B₂FeTa₂ (space group #71) by DFT (r2SCAN) => resistivity times mean free path along worst axis 14.3 ×10⁻¹⁶ Ω m², spin polarisation of current 19 %